Calculated properties

## In4AsSb3 in P3m1, neutral In-on-Sb antisite (site 1 of 3), 32-atom cell
PBEsol results
mean density of states in a window of roughly ±0.4 eV centred on EF: 0.183 states/eV per atom

## alpha-iron disilicide, vanadium substitutional on Si, 1 in 16
r2SCAN+SOC results
mean density of states in a window of roughly ±0.4 eV centred on EF: 0.488 states/eV per atom

## tetragonal platinum tin antimonide (Pt5SnSb) in P4/mmm, neutral vacancy on the Pt sublattice (V(Pt)) (12-fold site), 28-atom cell
PBEsol results
mean density of states in a window of roughly ±0.4 eV centred on EF: 0.348 states/eV per atom

## tetragonal titanium selenide (Ti5Se4) in I4/m, N substitutional on Se (N(Se)), 1 in 12
r2SCAN results
mean density of states in a window of roughly ±0.4 eV centred on EF: 0.723 states/eV per atom